DFT results

dhcp aluminum, B_Al defect (site 1 of 2), biaxial ε∥ = +2% on (0001), doping level 1/36
functional: GGA-PBE
density of states within about 0.4 eV of the Fermi energy: 0.407 states/eV per atom

rhombohedral Mo6SbS8 (space group R-3, rhombohedral), neutral Sb_S defect (next to 3 Mo and 1 Sb), calculated in a cell of 30 atoms
functional: GGA-PBEsol
density of states within about 0.4 eV of the Fermi energy: 0.466 states/eV per atom